Calculated properties

Q: What does PBEsol ΔSCF on r2SCAN+rVV10 geometries give for a Si atom (bonded to 3 H and N) of intact adsorbed SiH3(NMe2) on bare Al(111) surface (adsorbate coverage of 0.91 per nm²) (remark: its lab check passed, but had no case like this)?
A: The core-level Si 2p3/2 binding energy (from the Fermi level, calibrated to one measured line) is 101.65 eV.

Q: What does r2SCAN ΔSCF on r2SCAN+rVV10 geometries give for a surface Si atom (bonded to 3 N, and to Cl of the adsorbate; 0.3 Å above the adsorbate-free surface's top heavy atom; one of 2 alike) beside intact adsorbed BCl3 on adsorbate-free β-Si$_3$N$_4$(10-10) (adsorbate coverage of 0.76 per nm²) (remark: its lab check passed, but had no case like this; at best metastable, as a reacted form is lower; a bond of the surface opens)?
A: The core-level Si 2p3/2 binding energy (from the vacuum level of the adsorbate-free surface, calibrated to one measured line) is 108.78 eV, the core-level Si 2p3/2 binding-energy shift (relative to the substrate's own line) is 1.39 eV, the initial-state part of the Si 2p3/2 shift (relative to the substrate's own line) is 1.39 eV and the final-state (screening) part of the Si 2p3/2 shift (relative to the substrate's own line) is 0.00 eV.

Task: estimate the r2SCAN ΔSCF on r2SCAN+rVV10 geometries result for a surface Si atom (bonded to 2 Si and 4 Ti, and to W of the adsorbate; 0.1 Å below the adsorbate-free surface's top heavy atom) beside reacted WCl5 (split into Cl4W (on Si and Ti) and Cl (on Ti)) on clean C54-TiSi$_2$(001) (adsorbate coverage of 0.64 per nm²) (remark: its lab check passed, but had no case like this; the thin slab distorts; the surface is metastable, as it has a lower form; other products may be lower).
Answer: core-level Si 2p3/2 binding energy (from the Fermi level, calibrated to one measured line) 99.25 eV, core-level Si 2p3/2 binding-energy shift (relative to the substrate's own line) 0.28 eV, initial-state part of the Si 2p3/2 shift (relative to the substrate's own line) 0.24 eV and final-state (screening) part of the Si 2p3/2 shift (relative to the substrate's own line) 0.04 eV

Q: What does HSE06 ΔSCF on r2SCAN+rVV10 geometries give for a Si atom (bonded to H and 3 N) of intact adsorbed SiH(NMe2)3 on fluorinated monoclinic HfO2(-111), with 18.3 F per nm² (coverage 0.76 per nm²) (remark: its lab check passed, but had no case like this; the surface is metastable, as it has a lower form; a bond of the surface opens)?
A: The core-level Si 2p3/2 binding energy (from the vacuum level of the adsorbate-free surface, calibrated to one measured line) is 109.30 eV.

Task: estimate the HSE06 ΔSCF on r2SCAN+rVV10 geometries result for a surface Si atom (bonded to Cl, Si and 3 Ge; 2.9 Å below the adsorbate-free surface's top heavy atom) beside intact adsorbed pyridine on chlorine-passivated Si$_{0.5}$Ge$_{0.5}$(100)-2×1 surface (one Cl on each dimer atom) (adsorbate coverage of 0.82 per nm²) (remark: one random arrangement of the alloy; a bond of the surface opens).
Answer: core-level Si 2p3/2 binding energy (from the vacuum level of the adsorbate-free surface, calibrated to one measured line) 106.00 eV and core-level Si 2p3/2 binding-energy shift (relative to the substrate's own line) 0.57 eV

Q: What does r2SCAN ΔSCF on r2SCAN+rVV10 geometries give for a Si atom (in a molecule with no bond to the surface; bonded to O and 3 C) of intact adsorbed SiMe3(OEt) on hydroxylated α-Al$_2$O$_3$(0001) slab carrying 15.3 bridging OH groups per square nanometer of surface (adsorbate coverage of 0.73 per nm²) (remark: its lab check passed, but had no case like this)?
A: The core-level Si 2p3/2 binding energy (from the vacuum level of the adsorbate-free surface, calibrated to one measured line) is 105.72 eV.

Task: estimate the HSE06 ΔSCF on r2SCAN+rVV10 geometries result for a Si atom (in C3H9Si; bonded to 3 C, and to O of the surface) of reacted SiMe3Cl (split into C3H9Si (on O) and Cl (on Ga)) on hydroxylated (010) surface of β-Ga$_2$O$_3$ with OH densities of 5.8 nm⁻² (terminal) and 5.8 nm⁻² (bridging) (adsorbate coverage of 0.73 per nm²) (remark: its lab check passed, but had no case like this; other products may be lower).
Answer: core-level Si 2p3/2 binding energy (from the vacuum level of the adsorbate-free surface, calibrated to one measured line) 106.43 eV

Task: estimate the HSE06 ΔSCF on r2SCAN+rVV10 geometries result for a Si atom (in C5H16NSi, which has no bond to the surface; bonded to 3 C and N) of reacted SiMe3(NMe2) (turned into C5H16NSi (with H from the slab, with no bond to the surface)) on amorphous Ta2O5 with 4.7 OH per nm² (coverage 0.79 per nm²) (remark: its lab check passed, but had no case like this; one small patch, and a learned potential made the glass; the surface is metastable, as it has a lower form; other products may be lower).
Answer: core-level Si 2p3/2 binding energy (from the vacuum level of the adsorbate-free surface, calibrated to one measured line) 106.54 eV

Task: estimate the r2SCAN ΔSCF on r2SCAN+rVV10 geometries result for a Si atom (in ClH2Si; bonded to 2 H and Cl, and to N of the surface) of the adsorbed product of the step N-H* + SiH2Cl2 → N-SiH2Cl* + HCl on NH$_2$/H-terminated Si(100)-(2×1) (one of each per dimer, all NH$_2$ on the same side of the dimer row) (adsorbate coverage of 0.85 per nm²) (remark: its lab check passed, but had no case like this; the product may have lower forms).
Answer: core-level Si 2p3/2 binding energy (from the vacuum level of the adsorbate-free surface, calibrated to one measured line) 105.98 eV, core-level Si 2p3/2 binding-energy shift (relative to the substrate's own line) 2.73 eV, initial-state part of the Si 2p3/2 shift (relative to the substrate's own line) 1.04 eV and final-state (screening) part of the Si 2p3/2 shift (relative to the substrate's own line) 1.69 eV

Q: What does PBEsol ΔSCF on r2SCAN+rVV10 geometries give for a Si atom (in Cl5Si2; bonded to 3 Cl and Si) of the adsorbed product of the step O-H* + Si2Cl6 → O-Si(SiCl3)Cl2* + HCl (SiCl3 = trichlorosilyl) on OH/H-terminated Ge(100)-(2×1) (one of each per dimer, all OH on the same side of the dimer row) (adsorbate coverage of 0.78 per nm²) (remark: its lab check passed, but had no case like this; the product may have lower forms)?
A: The core-level Si 2p3/2 binding energy (from the vacuum level of the adsorbate-free surface, calibrated to one measured line) is 107.72 eV.

Task: estimate the HSE06 ΔSCF on r2SCAN+rVV10 geometries result for a surface Si atom (bonded to 3 C, and to O of the adsorbate; 0.1 Å below the adsorbate-free surface's top heavy atom) beside intact adsorbed acetylacetone (enol) on 4H-SiC (11-20), clean (adsorbate coverage of 0.93 per nm²) (remark: at best metastable, as a reacted form is lower).
Answer: core-level Si 2p3/2 binding energy (from the vacuum level of the adsorbate-free surface, calibrated to one measured line) 105.53 eV and core-level Si 2p3/2 binding-energy shift (relative to the substrate's own line) -0.04 eV

Q: What does r2SCAN ΔSCF on r2SCAN+rVV10 geometries give for a surface Si atom (bonded to 3 O, and to N of the adsorbate; 1.7 Å below the adsorbate-free surface's top heavy atom) beside adsorbed atomic N on a-SiO$_2$ functionalized with OH at 4.1 groups/nm² (adsorbate coverage of 0.69 per nm²) (remark: its lab check passed, but had no case like this; one small patch, and a learned potential made the glass; the surface is metastable, as it has a lower form; a bond of the surface opens)?
A: The core-level Si 2p3/2 binding energy (from the vacuum level of the adsorbate-free surface, calibrated to one measured line) is 108.58 eV, the core-level Si 2p3/2 binding-energy shift (relative to the substrate's own line) is -0.28 eV, the initial-state part of the Si 2p3/2 shift (relative to the substrate's own line) is -0.31 eV and the final-state (screening) part of the Si 2p3/2 shift (relative to the substrate's own line) is 0.03 eV.

Q: What does RPBE ΔSCF on r2SCAN+rVV10 geometries give for a surface Si atom (bonded to 3 Co and 2 Si, and to Br and Ti of the adsorbate; 0.1 Å below the adsorbate-free surface's top heavy atom; one of 2 alike) beside intact adsorbed TiBr4 on bare CoSi2(111), ending in a Si-Co-Si trilayer (coverage 0.91 per nm²) (remark: its lab check passed, but had no case like this; partly dissociated, with a bond stretched by over 18%; at best metastable, as a reacted form is lower)?
A: The core-level Si 2p3/2 binding energy (from the Fermi level, calibrated to one measured line) is 99.39 eV and the core-level Si 2p3/2 binding-energy shift (relative to the substrate's own line) is -0.11 eV.

Task: estimate the r2SCAN ΔSCF on r2SCAN+rVV10 geometries result for a Si atom (bonded to H and 2 N, and to 2 Ru of the surface) of intact adsorbed SiH2(NEt2)2 on Ru(0001), with a quarter layer of O in hcp hollows (2×2) (coverage 0.57 per nm²) (remark: its lab check passed, but had no case like this; partly dissociated, with a bond stretched by over 18%; at best metastable, as a reacted form is lower; a bond of the surface opens).
Answer: core-level Si 2p3/2 binding energy (from the Fermi level, calibrated to one measured line) 100.60 eV

Q: What does r2SCAN ΔSCF on r2SCAN+rVV10 geometries give for a Si atom (in C4H13N2Si; bonded to H and 2 N, and to O of the surface) of the adsorbed product of the step O-H* + SiH(NMe2)3 → O-SiH(NMe2)2* + HNMe2 on (001)-oriented anatase TiO$_2$ after surface hydroxylation (4.7 × 10¹⁴ terminal OH groups/cm²) (adsorbate coverage of 0.78 per nm²) (remark: its lab check passed, but had no case like this; the real surface's full reconstruction is left out; the product may have lower forms)?
A: The core-level Si 2p3/2 binding energy (from the vacuum level of the adsorbate-free surface, calibrated to one measured line) is 106.83 eV.

Q: What does r2SCAN ΔSCF on r2SCAN+rVV10 geometries give for a Si atom (bonded to 3 C and N; one of 2 alike) of intact adsorbed SiMe3(NHSiMe3) on clean NiSi(010) surface (indexed in Pnma with b as the shortest axis) (adsorbate coverage of 0.44 per nm²) (remark: its lab check passed, but had no case like this; the thin slab distorts; the surface is metastable, as it has a lower form; at best metastable, as a reacted form is lower)?
A: The core-level Si 2p3/2 binding energy (from the Fermi level, calibrated to one measured line) is 101.66 eV, the core-level Si 2p3/2 binding-energy shift (relative to the substrate's own line) is 2.09 eV, the initial-state part of the Si 2p3/2 shift (relative to the substrate's own line) is 0.36 eV and the final-state (screening) part of the Si 2p3/2 shift (relative to the substrate's own line) is 1.73 eV.

Q: What does RPBE ΔSCF on r2SCAN+rVV10 geometries give for a Si atom (bonded to C and 3 Cl, and to N of the surface) of intact adsorbed SiMeCl3 on clean TiN(100) (adsorbate coverage of 0.86 per nm²) (remark: its lab check passed, but had no case like this; at best metastable, as a reacted form is lower)?
A: The core-level Si 2p3/2 binding energy (from the Fermi level, calibrated to one measured line) is 102.24 eV.

Q: What does r2SCAN ΔSCF on r2SCAN+rVV10 geometries give for a Si atom (in C3H9Si; bonded to 3 C, and to F of the surface) of reacted SiMe3Cl (split into C3H9FSi (with F from the slab, with no bond to the surface) and Cl (on Zn)) on fluorinated wurtzite ZnO(0001), with 5.6 bridging F per nm² (adsorbate coverage of 0.92 per nm²) (remark: its lab check passed, but had no case like this; the slab has an unscreened polarization field; the slab's own field lowers the top's lines by roughly 0.2 eV against the substrate's; other products may be lower)?
A: The core-level Si 2p3/2 binding energy (from the vacuum level of the adsorbate-free surface, calibrated to one measured line) is 107.08 eV.

Q: What does RPBE ΔSCF on r2SCAN+rVV10 geometries give for a Si atom (in C4H12NSi; bonded to N and 2 C, and to 2 Ta of the surface) of reacted SiMe3(NMe2) (split into C4H12NSi (on Ta), CH2 (on Ta) and H (on Ta)) on bare θ-TaN(0001), ending in Ta (adsorbate coverage of 1.12 per nm²) (remark: its lab check passed, but had no case like this; the surface is metastable, as it has a lower form; other products may be lower)?
A: The core-level Si 2p3/2 binding energy (from the Fermi level, calibrated to one measured line) is 100.15 eV.

Task: estimate the PBEsol ΔSCF on r2SCAN+rVV10 geometries result for a Si atom (in SiH3; bonded to 3 H, and to O of the surface) of the adsorbed product of the step O-H* + SiH3(NiPr2) → O-SiH3* + HNiPr2 on AlN(10-10) with coadsorbed OH and H, one on each first-layer Al and N atom, respectively (adsorbate coverage of 1.08 per nm²) (remark: its lab check passed, but had no case like this; the surface is metastable, as it has a lower form; the product may have lower forms).
Answer: core-level Si 2p3/2 binding energy (from the vacuum level of the adsorbate-free surface, calibrated to one measured line) 106.01 eV

Task: estimate the r2SCAN ΔSCF on r2SCAN+rVV10 geometries result for a Si atom (in C8H20N2Si; bonded to 2 N, and to 2 Ir of the surface) of reacted SiH2(NEt2)2 (split into C8H20N2Si (on Ir) and 2 × H (on Ir)) on bare Ir(111) surface (adsorbate coverage of 0.63 per nm²) (remark: its lab check passed, but had no case like this; other products may be lower).
Answer: core-level Si 2p3/2 binding energy (from the Fermi level, calibrated to one measured line) 100.29 eV

Q: What does r2SCAN ΔSCF on r2SCAN+rVV10 geometries give for a Si atom (in SiH3; bonded to 3 H, and to As of the surface) of the adsorbed product of the step SiH3(NiPr2) → SiH3* + NiPr2* on clean InAs(110) (adsorbate coverage of 0.64 per nm²) (remark: its lab check passed, but had no case like this; the product may have lower forms)?
A: The core-level Si 2p3/2 binding energy (from the vacuum level of the adsorbate-free surface, calibrated to one measured line) is 105.26 eV.

Q: What does RPBE ΔSCF on r2SCAN+rVV10 geometries give for a Si atom (in C2H6Si; bonded to 2 C, and to 2 Pt of the surface) of the adsorbed product of the step SiMe3* → SiMe2* + Me* (earlier: SiMe3(NMe2) dissociates at its bond to NMe2) on bare Pt(111) surface (adsorbate coverage of 0.94 per nm²) (remark: its lab check passed, but had no case like this; the program warned about the relaxation's electronic state; the product may have lower forms)?
A: The core-level Si 2p3/2 binding energy (from the Fermi level, calibrated to one measured line) is 99.50 eV.

Q: What does r2SCAN ΔSCF on r2SCAN+rVV10 geometries give for a Si atom (bonded to 3 H and N, and to 2 Cu of the surface) of intact adsorbed SiH3(NEt2) on bare Cu(111) surface (adsorbate coverage of 1.14 per nm²) (remark: its lab check passed, but had no case like this)?
A: The core-level Si 2p3/2 binding energy (from the Fermi level, calibrated to one measured line) is 100.58 eV.